When Ca2Cu (Pnma) is calculated with r²SCAN, the phonon-limited resistivity at 300 K along the best direction in r2SCAN, with any correction for spin-orbit coupling is 15.38 μΩ cm.
When NiCu3Zn2 (Pmmm) (spin-orbit: if heavy) is calculated with r²SCAN, the phonon-limited resistivity at 300 K along the best direction in r2SCAN, with any correction for spin-orbit coupling is 3.21 μΩ cm, the ratio of the highest to the lowest resistivity by direction in r2SCAN, with any correction for spin-orbit coupling is 1.52, the phonon-limited resistivity at 77 K by Ziman's formula is 0.63 μΩ cm, the rise of the phonon-limited resistivity with temperature at 300 K in r2SCAN, with any correction for spin-orbit coupling is 0.361 % per K, the Drude lifetime of the electrons at 300 K in r2SCAN, with any correction for spin-orbit coupling is 21.8 fs and the plasma energy in r2SCAN, with any correction for spin-orbit coupling is 7.41 eV.
We ran r²SCAN on Sc2GaAl5 (I4/mmm) (spin-orbit: if heavy) and found that its phonon-limited resistivity at 300 K along the best direction in r2SCAN, with any correction for spin-orbit coupling is 7.32 μΩ cm, its ratio of the highest to the lowest resistivity by direction in r2SCAN, with any correction for spin-orbit coupling is 1.05, its phonon-limited resistivity at 77 K by Ziman's formula is 0.66 μΩ cm, its rise of the phonon-limited resistivity with temperature at 300 K in r2SCAN, with any correction for spin-orbit coupling is 0.402 % per K, its Drude lifetime of the electrons at 300 K in r2SCAN, with any correction for spin-orbit coupling is 20.2 fs and its plasma energy in r2SCAN, with any correction for spin-orbit coupling is 5.67 eV.
We ran r²SCAN on Li₅B₆C₆ (#162) (spin-orbit: if heavy) and found that its phonon-limited resistivity at 300 K along the best direction in r2SCAN, with any correction for spin-orbit coupling is 20.27 μΩ cm, its ratio of the highest to the lowest resistivity by direction in r2SCAN, with any correction for spin-orbit coupling is 1.91, its phonon-limited resistivity at 77 K by Ziman's formula in r2SCAN, with any correction for spin-orbit coupling is 0.65 μΩ cm, its rise of the phonon-limited resistivity with temperature at 300 K is 0.667 % per K, its Drude lifetime of the electrons at 300 K in r2SCAN, with any correction for spin-orbit coupling is 15.0 fs and its plasma energy in r2SCAN, with any correction for spin-orbit coupling is 3.68 eV.
We ran r²SCAN on Na3MgAs (P4/nmm) (spin-orbit: if heavy) and found that its phonon-limited resistivity at 300 K along the best direction in r2SCAN, with any correction for spin-orbit coupling is 9.15 μΩ cm, its ratio of the highest to the lowest resistivity by direction in r2SCAN, with any correction for spin-orbit coupling is 15.94, its phonon-limited resistivity at 77 K by Ziman's formula in r2SCAN, with any correction for spin-orbit coupling is 2.63 μΩ cm, its rise of the phonon-limited resistivity with temperature at 300 K in r2SCAN, with any correction for spin-orbit coupling is 0.348 % per K, its Drude lifetime of the electrons at 300 K in r2SCAN, with any correction for spin-orbit coupling is 36.8 fs and its plasma energy in r2SCAN is 3.16 eV.
When tetrapalladium sulfide (Pd₄S) (#114) (spin-orbit: if heavy) is calculated with r²SCAN, the phonon-limited resistivity at 300 K along the best direction in r2SCAN, with any correction for spin-orbit coupling is 50.20 μΩ cm, the ratio of the highest to the lowest resistivity by direction in r2SCAN, with any correction for spin-orbit coupling is 2.08, the phonon-limited resistivity at 77 K by Ziman's formula is 10.75 μΩ cm, the rise of the phonon-limited resistivity with temperature at 300 K in r2SCAN, with any correction for spin-orbit coupling is 0.357 % per K, the Drude lifetime of the electrons at 300 K in r2SCAN, with any correction for spin-orbit coupling is 11.3 fs and the plasma energy in r2SCAN, with any correction for spin-orbit coupling is 2.67 eV.
When MgAg₃ (#59) (spin-orbit: if heavy) is calculated with r²SCAN, the phonon-limited resistivity at 300 K along the best direction in r2SCAN, with any correction for spin-orbit coupling is 2.87 μΩ cm, the ratio of the highest to the lowest resistivity by direction in r2SCAN, with any correction for spin-orbit coupling is 1.32, the phonon-limited resistivity at 77 K by Ziman's formula in r2SCAN, with any correction for spin-orbit coupling is 0.64 μΩ cm, the rise of the phonon-limited resistivity with temperature at 300 K in r2SCAN, with any correction for spin-orbit coupling is 0.352 % per K, the Drude lifetime of the electrons at 300 K is 22.1 fs and the plasma energy in r2SCAN is 8.05 eV.
We ran r²SCAN on ScMgGaAl₅ (#123) (spin-orbit: if heavy) and found that its phonon-limited resistivity at 300 K along the best direction in r2SCAN, with any correction for spin-orbit coupling is 8.87 μΩ cm, its ratio of the highest to the lowest resistivity by direction in r2SCAN, with any correction for spin-orbit coupling is 1.09, its phonon-limited resistivity at 77 K by Ziman's formula in r2SCAN, with any correction for spin-orbit coupling is 1.00 μΩ cm, its rise of the phonon-limited resistivity with temperature at 300 K in r2SCAN, with any correction for spin-orbit coupling is 0.387 % per K, its Drude lifetime of the electrons at 300 K in r2SCAN, with any correction for spin-orbit coupling is 13.4 fs and its plasma energy in r2SCAN, with any correction for spin-orbit coupling is 6.32 eV.
When MgTiB4 (P6/mmm) (spin-orbit: if heavy) is calculated with r²SCAN, the phonon-limited resistivity at 300 K along the best direction in r2SCAN, with any correction for spin-orbit coupling is 6.17 μΩ cm, the ratio of the highest to the lowest resistivity by direction in r2SCAN, with any correction for spin-orbit coupling is 3.93, the phonon-limited resistivity at 77 K by Ziman's formula in r2SCAN, with any correction for spin-orbit coupling is 0.13 μΩ cm, the rise of the phonon-limited resistivity with temperature at 300 K is 0.627 % per K, the Drude lifetime of the electrons at 300 K in r2SCAN, with any correction for spin-orbit coupling is 32.2 fs and the plasma energy in r2SCAN, with any correction for spin-orbit coupling is 4.31 eV.
We ran r²SCAN on Sc₃B₄O (#194) and found that its phonon-limited resistivity at 300 K along the best direction in r2SCAN, with any correction for spin-orbit coupling is 18.75 μΩ cm.
When TiMoSi₄ (#123) (spin-orbit: if heavy) is calculated with r²SCAN, the phonon-limited resistivity at 300 K along the best direction in r2SCAN, with any correction for spin-orbit coupling is 19.95 μΩ cm, the ratio of the highest to the lowest resistivity by direction in r2SCAN, with any correction for spin-orbit coupling is 1.55, the phonon-limited resistivity at 77 K by Ziman's formula in r2SCAN, with any correction for spin-orbit coupling is 2.37 μΩ cm, the rise of the phonon-limited resistivity with temperature at 300 K in r2SCAN, with any correction for spin-orbit coupling is 0.397 % per K, the Drude lifetime of the electrons at 300 K in r2SCAN, with any correction for spin-orbit coupling is 10.7 fs and the plasma energy in r2SCAN, with any correction for spin-orbit coupling is 4.49 eV.
When Zr5Al3C7 (P3m1) (spin-orbit: if heavy) is calculated with r²SCAN, the phonon-limited resistivity at 300 K along the best direction in r2SCAN, with any correction for spin-orbit coupling is 20.65 μΩ cm, the ratio of the highest to the lowest resistivity by direction in r2SCAN, with any correction for spin-orbit coupling is 21.26, the phonon-limited resistivity at 77 K by Ziman's formula in r2SCAN, with any correction for spin-orbit coupling is 1.95 μΩ cm, the rise of the phonon-limited resistivity with temperature at 300 K is 0.485 % per K, the Drude lifetime of the electrons at 300 K in r2SCAN, with any correction for spin-orbit coupling is 20.7 fs and the plasma energy in r2SCAN, with any correction for spin-orbit coupling is 2.79 eV.
When Mg₂AlB₄O (#166) is calculated with r²SCAN, the phonon-limited resistivity at 300 K along the best direction in r2SCAN, with any correction for spin-orbit coupling is 4.04 μΩ cm.
We ran r²SCAN on RuRh₃In₄ (#123) (spin-orbit: if heavy) and found that its phonon-limited resistivity at 300 K along the best direction in r2SCAN, with any correction for spin-orbit coupling is 3.85 μΩ cm, its ratio of the highest to the lowest resistivity by direction in r2SCAN, with any correction for spin-orbit coupling is 1.04, its phonon-limited resistivity at 77 K by Ziman's formula in r2SCAN, with any correction for spin-orbit coupling is 0.65 μΩ cm, its rise of the phonon-limited resistivity with temperature at 300 K in r2SCAN, with any correction for spin-orbit coupling is 0.357 % per K, its Drude lifetime of the electrons at 300 K is 64.2 fs and its plasma energy in r2SCAN is 4.40 eV.
We ran r²SCAN on Nb₃Be₂Si₂ (#71) (spin-orbit: if heavy) and found that its phonon-limited resistivity at 300 K along the best direction in r2SCAN, with any correction for spin-orbit coupling is 16.40 μΩ cm, its ratio of the highest to the lowest resistivity by direction in r2SCAN, with any correction for spin-orbit coupling is 1.21, its phonon-limited resistivity at 77 K by Ziman's formula in r2SCAN, with any correction for spin-orbit coupling is 1.79 μΩ cm, its rise of the phonon-limited resistivity with temperature at 300 K in r2SCAN, with any correction for spin-orbit coupling is 0.406 % per K, its Drude lifetime of the electrons at 300 K in r2SCAN, with any correction for spin-orbit coupling is 17.3 fs and its plasma energy in r2SCAN, with any correction for spin-orbit coupling is 3.99 eV.
When ScVC2 (P-6m2) is calculated with r²SCAN, the phonon-limited resistivity at 300 K along the best direction in r2SCAN, with any correction for spin-orbit coupling is 11.54 μΩ cm.